First-principles data

compound, case, functional, remark, "transition-state energy relative to that on the clean surface, both referenced to the gas phase [eV]"
the reaction Ta((CH3)3CN)* → Ta* + (CH3)3CN* on Al-terminated Al3Ta(110) precovered with 17.2 Al per nm², 1.4 nm² cell, r2SCAN+rVV10//rev-vdW-DF2, "the same calculation in rev-vdW-DF2 missed its lab check on clean surfaces' barriers; the barrier may be far too high, as the path may not begin at the reactant's lowest pose; the surface itself rearranges; a lower path, on which other bonds change too, may exist; the clean surface was searched harder than the layer; only an estimate, as no saddle converged", 1.31